Calculated properties

MgB2C2 in Pnnm by HSE06 → calculated Eg (direct) 2.62 eV
delafossite AgAlO2 in R-3m, carriers: holes by full matrix elements in PBEsol, on HSE06's bands (remark: not converged) → hole mobility calculated with full matrix elements 27 cm² V⁻¹ s⁻¹
Zr2MoC3 in Immm by r2SCAN → volume 12.0 Å^3/atom
CsCuZnTiSe4 in P2 by HSEsol (remark: without LO-TO splitting) → highest phonon wavenumber at q = 0 (without LO–TO splitting) 368 cm-1
(1 0 0)-oriented Si27As4 surface in I-43m by r2SCAN → surface formation energy 1.37 J m-2
ScC in P-62m by r2SCAN → volume 12.4 Å^3/atom
NaCuSiS3 in Cc by r2SCAN → ε∞ (r2SCAN) 5.50
zinc-blende BePo in F-43m, temperature: 300, mass of: Po, mass: 79.0 by Boltzmann equation in r²SCAN+rVV10, with Po's mass set to 79 → off-diagonal share of the phonon thermal conductivity at 300 K from r2SCAN Boltzmann transport with one atomic species assigned a different mass 0.13 %, four-phonon contribution to the total scattering rate of heat-carrying phonons at 300 K with one element's mass modified (BTE, r2SCAN) 38.8 %, phonon MFP at 50% κL accumulation at 300 K from the r2SCAN BTE with the atomic mass of one element modified 335.0 nm, a-axis lattice thermal conductivity κ_lat at 300 K with mass substitution on one element (r2SCAN, phonon BTE) 149.96 W/mK, κl,b (300 K, BTE, r2SCAN, mass substitution on one element) 149.96 W/mK, c-axis lattice thermal conductivity at 300 K from the Boltzmann transport equation in r2SCAN with the atomic mass of one element altered 149.96 W/mK
WO3 in P2_1/c by r2SCAN → G 48 GPa, Young's modulus 108 GPa
YTiTaO6 in P-3 by r²SCANh, of the electrons alone, at long wavelengths → birefringence 0.251, index of refraction (n) 2.091
RbSn3Sb3 in Pnma, temperature: 900, bands: hse06 by Boltzmann transport with scattering in proportion to the density of states (r²SCAN's bands fitted to HSE06's, with spin-orbit coupling) → undoped Seebeck coefficient at 900 K (scattering rate proportional to the DOS) -180 μV/K
MgWC2 in R-3m by r2SCAN → volume 10.8 Å^3/atom